We ran ωB97M-V//PBE0-D3(BJ) on the gas-phase reaction InEt3 + NH3 → InEt2(NH2) + C2H6 (remark: not checked against measurements; the barrier from the reactants' complex may be much higher) and found that its ΔH‡ (298 K), one step, relative to separated reactants is 62.9 kJ/mol, its activation Gibbs energy ΔG‡ at 298 K and 1 bar for a single step, with separated reactants as the zero of energy is 110 kJ/mol, its activation Gibbs energy ΔG‡ at 500 K and 1 bar for a single step, with separated reactants as the zero of energy is 141 kJ/mol and its activation Gibbs energy ΔG‡ at 700 K and 1 bar for a single step, with separated reactants as the zero of energy is 171 kJ/mol.
When the gas-phase reaction TeHF → Te + HF is calculated with PBE0-D3(BJ) (remark: not checked against measurements; the products need a change of spin), the ΔH‡_298K for a single step is 178.1 kJ/mol and the molar entropy of activation for one step at 298 K and 1 bar is 0 J/(mol K).
We ran r2SCAN-D4//ωB97X-D3(BJ) on the homogeneous gas-phase protolytic reaction between WO2Cl2 and HCOOH producing WO2(HCOO)Cl and HCl (remark: the same calculation in ωB97M-V missed its lab check on activation energies; a lower saddle may exist) and found that its enthalpy of activation at 298 K (singlet pathway, from separated reactants) is 25.7 kJ/mol.
When the gas-phase reaction Sn(iBu)Cl3 → SnHCl3 + Me2C=CH2 is calculated with PBE0-D3(BJ) (remark: not checked against measurements), the ΔH‡_298K for a single step is 254.0 kJ/mol and the molar entropy of activation for one step at 298 K and 1 bar is -17 J/(mol K).
When the gas-phase reaction Sb(OMe)3 + H2O → Sb(OH)(OMe)2 + MeOH is calculated with ωB97M(2)//PBE0-D3(BJ) (remark: not checked against measurements; the barrier from the reactants' complex may be much higher), the ΔH‡ (298 K), one step, relative to separated reactants is 38.8 kJ/mol.
When the gas-phase reaction Sc(NiPr2)3 → ScH(NiPr2)2 + iPrN=CMe2 is calculated with PBE0-D3(BJ) (remark: not checked against measurements; the saddle lies below the separated products), the ΔH‡_298K for a single step is 92.2 kJ/mol and the molar entropy of activation for one step at 298 K and 1 bar is 0 J/(mol K).
We ran r2SCAN-D4//PBE0-D3(BJ) on the gas-phase reaction Ti(nPr)Cl3 → TiHCl3 + propene (remark: not checked against measurements; the saddle lies below the separated products) and found that its ΔH‡_298K for a single step is 126.5 kJ/mol.
We ran CCSD(T)//PBE0-D3(BJ) on the gas-phase reaction InH2(iPr) → InH3 + propene (remark: not checked against measurements) and found that its ΔH‡_298K for a single step is 144.9 kJ/mol.
When the gas-phase reaction BMe2(iPr) → BHMe2 + propene is calculated with ωB97M-V//PBE0-D3(BJ) (remark: this method missed its lab check), the ΔH‡_298K for a single step is 135.2 kJ/mol, the Gibbs activation energy of the one-step reaction at 298 K and 1 bar is 143 kJ/mol, the Gibbs activation energy of the one-step reaction at 500 K and 1 bar is 147 kJ/mol and the Gibbs activation energy of the one-step reaction at 700 K and 1 bar is 152 kJ/mol.
We ran CCSD(T)//PBE0-D3(BJ) on the gas-phase reaction Ru(EtCp)Me(CO)2 + NH3 → Ru(EtCp)(NH2)(CO)2 + CH4 (remark: not checked against measurements; the barrier from the reactants' complex may be much higher) and found that its ΔH‡ (298 K), one step, relative to separated reactants is 242.7 kJ/mol.
We ran r2SCAN-D4//PBE0-D3(BJ) on the gas-phase reaction SnMe3(NHMe) → SnHMe3 + HN=CH2 (remark: not checked against measurements) and found that its ΔH‡_298K for a single step is 233.9 kJ/mol.
We ran ωB97M(2)//PBE0-D3(BJ) on the gas-phase reaction Al(N(CH3)2)2(MeCp) → Al(cyclo[C(CH2)CHCHCHCH])(N(CH3)2) + HN(CH3)2 (remark: the same calculation in ωB97M-V missed its lab check on main-group barriers; the saddle lies below the separated products) and found that its activation enthalpy ΔH‡ at 298 K, one step is 143.3 kJ/mol.
We ran PW6B95-D3(BJ)//ωB97X-D3(BJ) on the oxidative addition reaction Co(CO)3 + N2H4 → Co(NH2)2(CO)3 in the gas phase (remark: the same calculation in ωB97M-V missed its lab check on activation energies) and found that its activation enthalpy ΔH‡ at 298 K for the doublet pathway from isolated reactants is 93.5 kJ/mol.
When the gas-phase reaction Ta(NtBu)H(NMe2)2 → Ta(NtBu)(NMe2) + HNMe2 is calculated with ωB97M(2)//PBE0-D3(BJ) (remark: not checked against measurements; the saddle lies below the separated products), the ΔH‡_298K for a single step is 240.0 kJ/mol.
When the gas-phase reaction MoO2Br2 + cyclo[NHSiH2NHSiH2] → MoO2(NHSiH2NHSiH2Br)Br (second reactant: a molecular model of a silazane ring of two Si; surface modeled: silicon nitride) is calculated with r2SCAN-D4//ωB97X-D3(BJ) (remark: not checked against measurements; a structure keeps a stray imaginary mode), the enthalpy of activation at 298 K (singlet pathway, from separated reactants) is -2.0 kJ/mol.
When the gas-phase reaction ZnHBr → Zn + HBr is calculated with ωB97M-V//PBE0-D3(BJ) (remark: not checked against measurements; the program warned about an electronic state), the ΔH‡_298K for a single step is 283.4 kJ/mol, the Gibbs activation energy of the one-step reaction at 298 K and 1 bar is 278 kJ/mol, the Gibbs activation energy of the one-step reaction at 500 K and 1 bar is 274 kJ/mol and the Gibbs activation energy of the one-step reaction at 700 K and 1 bar is 271 kJ/mol.
When the gas-phase reaction HfCl4 + Si(NH2)3 → HfCl3 + SiCl(NH2)3 (second reactant: a molecular model of a K centre, which is a threefold Si with an unpaired electron; surface modeled: silicon nitride) is calculated with PBE0-D3(BJ)//ωB97X-D3(BJ) (remark: not checked against measurements; the saddle lies below the separated products; another of the model's groups binds in the highest saddle, which may lie too low; strong spin-orbit coupling is left out), the activation enthalpy ΔH‡ at 298 K for the doublet pathway from isolated reactants is -75.3 kJ/mol.
When the gas-phase reaction CoHI → Co + HI is calculated with CCSD(T)//ωB97M-V (remark: not checked against measurements; spin-orbit coupling is treated only roughly; a large T1 diagnostic), the ΔH‡_298K for a single step is 220.4 kJ/mol.
We ran ωB97M-V//PBE0-D3(BJ) on the gas-phase reaction SiH3(NSi2H6) + NH3 → SiH3(NH2) + disilazane (NSi2H6: disilylamido) (remark: not checked against measurements; the barrier from the reactants' complex may be much higher) and found that its ΔH‡ (298 K), one step, relative to separated reactants is 119.2 kJ/mol, its activation Gibbs energy ΔG‡ at 298 K and 1 bar for a single step, with separated reactants as the zero of energy is 165 kJ/mol, its activation Gibbs energy ΔG‡ at 500 K and 1 bar for a single step, with separated reactants as the zero of energy is 196 kJ/mol and its activation Gibbs energy ΔG‡ at 700 K and 1 bar for a single step, with separated reactants as the zero of energy is 227 kJ/mol.
When the gas-phase reaction BiH2(NHtBu) → BiH + tBuNH2 is calculated with CCSD(T)//PBE0-D3(BJ) (remark: not checked against measurements; the products need a change of spin), the ΔH‡_298K for a single step is 136.9 kJ/mol.
We ran r2SCAN-D4//ωB97X-D3(BJ) on the gas-phase reaction C6H5NH2 + Si(NH2)4 → NH3 + Si(NH2)3(NHC6H5) (second reactant: a molecular model of an amino group; surface modeled: silicon nitride) (remark: not checked against measurements) and found that its enthalpy of activation at 298 K (singlet pathway, from separated reactants) is 100.1 kJ/mol.
When the gas-phase reaction Ga(NEt2) → Ga(NHEt) + C2H4 is calculated with ωB97M(2)//PBE0-D3(BJ) (remark: not checked against measurements; a lower saddle may have been missed), the ΔH‡_298K for a single step is 279.1 kJ/mol.
We ran PBE0-D3(BJ)//ωB97X-D3(BJ) on the gas-phase reaction CoCp(CO) + SiH3OH → CoH(OSiH3)Cp(CO) (second reactant: a molecular model of a lone silanol, in its smallest model; surface modeled: silica) (remark: not checked against measurements) and found that its activation enthalpy ΔH‡ at 298 K for the triplet pathway from isolated reactants is 121.5 kJ/mol.
We ran ωB97M-V//ωB97X-D3(BJ) on the bimolecular gas-phase insertion step SiF2 + TiI4 → Ti(SiF2I)I3 (remark: this method missed its lab check on activation energies) and found that its enthalpy of activation at 298 K (singlet pathway, from separated reactants) is -5.0 kJ/mol.